Calculations on RuCo₃Ni₃ (space group R3m) (+2.25% (0001) biaxial strain, out-of-plane dimension fixed) with r2SCAN yield an average nearest-neighbor distance of 2.501 angstrom, a minimum first-shell distance around Ni of 2.483 angstrom and a distance from Ni to its farthest first-shell neighbor of 2.584 angstrom.
With r2SCAN, we obtain for Cu₃AsS₃Se (space group Cm) (-2.25% (010) biaxial strain, out-of-plane dimension fixed) an average nearest-neighbor distance of 2.246 angstrom, a minimum first-shell distance around S of 2.225 angstrom and a distance from S to its farthest first-shell neighbor of 2.270 angstrom.
With r2SCAN, we obtain for SnCd₂S₂Se (space group I4mm) (+1.5% (110) biaxial strain, out-of-plane dimension fixed) an average nearest-neighbor distance of 2.755 angstrom, a minimum first-shell distance around Sn of 2.721 angstrom and a distance from Sn to its farthest first-shell neighbor of 3.122 angstrom.
With r2SCAN, we obtain for TiNi6As (space group P4/mmm) (on the lattice of TiNi6Sb) an average nearest-neighbor distance of 2.565 angstrom and a ⟨d⟩ from the As site to its 12 NNs of 2.568 angstrom.
Calculations on BaCu₂SnGe (space group I4mm) (+2.4% (001) biaxial strain, out-of-plane dimension fixed) with r2SCAN yield an average nearest-neighbor distance of 2.758 angstrom, a minimum first-shell distance around Ba of 3.455 angstrom and a distance from Ba to its farthest first-shell neighbor of 3.948 angstrom.
With rev-vdW-DF2, we obtain for Ti₃S₃Se₂Te (space group P3m1) (in the unit cell of Mo₃S₃Se₂Te) an average nearest-neighbor distance of 2.490 angstrom and a ⟨d⟩ from the Ti site to its 6 NNs of 2.517 angstrom.
Calculations on 1T-PdSe₂ (space group P3̄m1) (under +3.6% shear between [0001] and [11̄00]) with r2SCAN yield an average nearest-neighbor distance of 2.527 angstrom, a minimum first-shell distance around Pd of 2.527 angstrom and a distance from Pd to its farthest first-shell neighbor of 2.528 angstrom.
With r2SCAN, we obtain for SrIr2In9 (space group P6/mmm) (+2.4% biaxial strain in the (11-20) plane, other dimensions held) an average nearest-neighbor distance of 2.879 angstrom, a minimum first-shell distance around Sr of 3.888 angstrom and a distance from Sr to its farthest first-shell neighbor of 4.548 angstrom.
Calculations on PtSi (space group Pnma) (on the lattice of PuSi) with PBEsol yield an average nearest-neighbor distance of 2.386 angstrom and a ⟨d⟩ from the Pt site to its 7 NNs of 2.934 angstrom.
Calculations on PtAu₄Cu₃ (space group Pmmm) (in the unit cell of NiAu₄Cu₃) with r2SCAN yield an average nearest-neighbor distance of 2.641 angstrom and a ⟨d⟩ from the Pt site to its 12 NNs of 2.763 angstrom.
With r2SCAN, we obtain for Au₄TeSe₅ (space group I4/m) (remark: doubtful: two programs disagree under PBEsol) an average nearest-neighbor distance of 2.695 angstrom.
Calculations on Ca₂CrSbO₆ (space group C2/m) (two-up, one-down spin sequence) with PBEsol yield an average nearest-neighbor distance of 2.042 angstrom.